DFT results

According to RPBE, Ru-doped Σ9 (114)[1-10] symmetric tilt grain boundary of fcc Cu (1 solute atom per 1.08 nm²) (remark: the same calculation in r2SCAN missed its lab check) has a segregation energy at the most stable site, relative to a substitutional site in bulk Cu (negative = favorable segregation) of -0.11 eV.

According to RPBE, chromium at the coincidence-lattice interface of copper (111) with the nitrogen-terminated (0001) face of WC-type TaN (1 solute per 0.66 nm², 4:3 surface unit cell match, twist angle 30°, TaN strain -0.6% and -0.6%) (remark: not checked against measurements; an idealized interface, with no sites tried inside the TaN; the two sides sheared, so it depends on the coverage) has a segregation energy at the most stable site, relative to a substitutional site in bulk Cu (negative = favorable segregation) of -1.41 eV.

At the RPBE level, Sc at the Cu(111)/Ru(0001) coincidence interface (one solute atom per 0.72 nm², with Ru strained -2.7% and -2.7% to fit a 13:12 surface-cell match at 16.1° rotation) (remark: not checked against measurements; an idealized interface, with no sites tried inside the Ru) shows a segregation energy at the most stable site, relative to a substitutional site in bulk Cu (negative = favorable segregation) of -0.64 eV.